Calculated properties

the reaction HCOOH* + F* → HCOO* + HF* on Mo(110) precovered with 10.7 F per nm² (1.12 nm² cell) was studied in harmonic transition-state theory on r2SCAN+rVV10//rev-vdW-DF2 (remark: the same calculation in rev-vdW-DF2 missed its lab check on clean surfaces' barriers; the layer rearranges into a higher form than its reference, and a lower one may exist; the layer has a lower arrangement that the search missed), where its log10 of the forward rate constant in s⁻¹ at 200 °C, per site at unit coverages equals 7.7, its log10 of the forward rate constant in s⁻¹ at 300 °C, per site at unit coverages equals 8.6 and its log10 of the forward rate constant in s⁻¹ at 400 °C, per site at unit coverages equals 9.2.

the reaction Al(CH3)2Cl2* → Al(CH3)Cl2* + CH3* on Al-terminated θ-CuAl2(001) was studied in harmonic transition-state theory on RPBE//rev-vdW-DF2, where its 200 °C forward rate constant, log10(k/s⁻¹) equals 5.2, its 300 °C forward rate constant, log10(k/s⁻¹) equals 6.4, its 400 °C forward rate constant, log10(k/s⁻¹) equals 7.2 and its log10 kb (s⁻¹ per site, unit coverages) at 300 °C equals 2.8.

Within harmonic transition-state theory on RPBE//rev-vdW-DF2, Al(CH3)Cl* decomposition to AlCl* + CH3* on an Al-terminated γ-TiAl(110) slab is found to have a 200 °C forward rate constant, log10(k/s⁻¹) of 7.7, a 300 °C forward rate constant, log10(k/s⁻¹) of 8.5, a 400 °C forward rate constant, log10(k/s⁻¹) of 9.0 and a log10 kb (s⁻¹ per site, unit coverages) at 300 °C of 10.4.

NO* → N* + O* on Co/Si-terminated CoSi(100) was studied in harmonic transition-state theory on r2SCAN+rVV10//rev-vdW-DF2 (remark: the same calculation in rev-vdW-DF2 missed its lab check on barriers; the energy of spin polarization is rev-vdW-DF2's; the slab's lower magnetic state isn't used), where its 200 °C forward rate constant, log10(k/s⁻¹) equals 3.0, its 300 °C forward rate constant, log10(k/s⁻¹) equals 4.5, its 400 °C forward rate constant, log10(k/s⁻¹) equals 5.6 and its log10 kb (s⁻¹ per site, unit coverages) at 300 °C equals -8.8.